Calculated properties

PBEsol on r2SCAN+rVV10 geometries predicts that a freestanding ZrO$_{2}$ membrane with (001) faces and 4 cation layers, derived from the tetragonal P42/nmc polymorph (indexed on a 3.6 × 3.6 × 5.2 Å cell, in-plane lattice relaxed, with areas as cut, bare) (remark: not checked against measurements; the film left that phase as it relaxed, and what it became depends on the search) has an excess energy per surface area (mean of both faces, relative to the crystal) of 0.885 J/m², an energy relative to the bulk monoclinic (P21/c) phase of 435.6 meV per cation and a magnitude of the difference between its faces' vacuum levels of 0.00 eV. r2SCAN-D4//ωB97X-D3(BJ) gives the insertion reaction ZnCl$_{2}$ + SiCl$_{2}$ → Zn(SiCl$_{3}$)Cl in the gas phase a reaction enthalpy at 298 K of -159.0 kJ/mol. r2SCAN+rVV10 predicts that Y,F-codoped t-ZrO$_{2}$ (P42/nmc) with 6.25% Y on the cation sublattice and 3.12% F on the anion sublattice (stress-free, one quasi-random Zr30Y2O62F2 cell) has a mean Bader charge of Y of 2.27 e, a mean Bader charge of Zr of 2.70 e, a mean Bader charge of O of -1.35 e and a mean Bader charge of F of -0.82 e. ωB97X-D3(BJ) gives gaseous SiEt(NMe2)⁺ (doublet, cation of: (dimethylamido)(ethyl)silicon) a zero-point energy of 4.080 eV. DFT (r2SCAN) predicts that a Zn atom (bonded to 4 O; 2.61 Å from the defect) at interstitial H (charge +1; as a hydroxyl; nearest metals Zn at 2.5 Å, In at 2.6 Å, Ga at 2.6 Å, Zn at 2.6 Å and Zn at 2.8 Å) in amorphous InGaZnO4 of low density (4.75 g/cm³) (remark: such values missed their lab check; a learned potential made the glass; includes a lasting rearrangement of the glass) has a quadrupole coupling C_Q of ⁶⁷Zn of 23.6 MHz and a field-gradient asymmetry η of 0.81. DFT-PBEsol gives the band of the Si-H stretch of SiH bonded to three Si (2 modes per cell) at the reacting site after the step N-H* + MoO2Cl2 → N-MoO2Cl* + HCl on Si(100)-(2×1), with one NH2 and one H on each dimer, and every NH2 on the same side of the row (1.2 nm² cell) (remark: the product may have lower forms) a harmonic wavenumber (intensity-weighted mean) of 2091 cm-1. ωB97M-V//ωB97X-D3(BJ) predicts that the gas-phase dissociative electron attachment e⁻ + IrOF → IrO⁻ + F (remark: not checked against measurements) has a thermochemical threshold energy at 0 K of 3.24 eV. optB88-vdW//r2SCAN+rVV10 gives the reaction [C8H10O2Si]H* + RuO4 → [C8H10O2Si]ORuO2(OH)* at a full inhibitor layer of trimethoxy(phenyl)silane (bound by SiPh(OMe)3 + H* → SiC8H11O2* + CH4O; 2.1 per nm²), less one molecule per cell, on amorphous SiO2 with 4.1 OH per nm² (1.45 nm² cell) (remark: not checked against measurements; a lower path may exist; one patch of a glass that a learned potential made; the reference layer relaxed to a lower form; the slab has a lower form) a transition-state energy (relative to the separated reactants) of 0.45 eV and an activation barrier (from the adsorbed state) of 1.12 eV.